Calculated properties

Mo3Pt12Al (P4/mmm), on the lattice of Cr3Pt12Al by HSE06 => density of states within about 0.4 eV of the Fermi level 0.473 states/eV per atom, spin polarisation near the Fermi level 53.42 %, largest spin moment on one atom 1.863 μB
Ga5P2AsSb2 (No. 119), ε_biax = -3% in the (001) plane by PET-MAD-S 1.6 (machine-learned potential) => volume 23 Å³ per atom